| Compound | Symmetry | Case | Functional | Remark | Result | experiment |
|---|---|---|---|---|---|---|
| SrPbH2O2ClBr | P3m1, trigonal | 1 + 1 superlattice | MACE-MPA-0 (machine-learned potential) | - | Hill shear modulus 14.07 GPa; Young's modulus (Voigt–Reuss–Hill average) 37.48 GPa; second-order elastic constant C11 60.73 GPa; second-order elastic constant C12 27.43 GPa; second-order elastic constant C13 24.93 GPa; second-order elastic constant C33 58.54 GPa | - |
| Li2Nb2FeRuPb2 | P-4m2 | 1 + 1 superlattice | PBEsol | - | volume per atom 15.4 Å³ per atom | - |
| Zr3Cu2In | P4/mmm, tetragonal | - | BEEF-vdW | - | electronic DOS in a window of about ±0.4 eV centered on the Fermi energy 0.889 states/eV per atom | - |
| Li2MnBr2Cl2 | Pmm2, orthorhombic | 2 + 2 superlattice | PBEsol | - | density 3.389 g cm⁻³; mean nearest-neighbour distance 2.561 Å; cell length a 3.711 Å; b-axis lattice constant 10.61 Å; c-axis length 7.458 Å; avg. distance from Br to its 4 NNs 2.666 Å | - |
| Mn2Co2SiGe | P-6m2 | 1 + 1 superlattice | LDA | - | ΔE_f -0.32 eV/atom | - |
| TiCo2AsP | P3m1 | 3 + 3 superlattice | r2SCAN | - | volume per atom 13.7 Å³ per atom | - |
| Cr2FeAl | Immm, orthorhombic | - | r2SCAN | - | cell length a 2.841 Å; b-axis lattice constant 3.895 Å; c-axis length 8.191 Å; density 6.844 g cm⁻³; mean nearest-neighbour distance 2.413 Å; avg. distance from Al to its 14 NNs 2.616 Å | - |
| Y2PdAl | Amm2, orthorhombic | - | PBEsol | - | volume per atom 22.8 Å³ per atom | - |
| hexagonal close-packed Al | - | - | HISS | - | computed electronic band gap 0.00 eV | Al (Fm-3m): band gap = 0 eV (a metal, no gap) |
| NbRuCo | P6_3/mmc, hexagonal | - | r2SCAN | doubtful: the average over energy may be far from the value at the Fermi level itself, and can even change the other way | electronic DOS in a window of about ±0.4 eV centered on the Fermi energy 0.637 states/eV per atom | - |
| Ag4Si2TeSSe4 | Pmc21 | 2 + 2 superlattice | PBEsol | doubtful: the gap is so narrow that the bands may be inverted | electron effective mass m* 0.10 m0 | - |
| Ba4GeP | P4/mmm | - | r2SCAN+SOC | doubtful: it includes the strain energy of another functional's geometry | ΔE_f -0.82 eV/atom | - |